Within r2SCAN+rVV10, the reaction O-[C4H12NSi]* + MoOF4 → O-MoOF3* + [C4H12NSi]F at a full inhibitor layer of bis(dimethylamino)dimethylsilane (bound by SiMe2(NMe2)2 + H* → SiC4H12N* + C2H7N; 2.1 per nm²), less one molecule per cell, on OH-terminated amorphous SiO2 (4.1 OH nm⁻²) (surface cell area 1.45 nm²) (remark: an unconfirmed saddle; one patch of a glass that a learned potential made; the reference layer relaxed to a lower form; the slab has a lower form) is found to have a reacting Si-F distance at the transition state of 1.95 Å, a reacting Mo-O distance at the transition state of 2.01 Å, a reacting Si-O distance at the transition state of 2.09 Å and a reacting Mo-F distance at the transition state of 2.07 Å.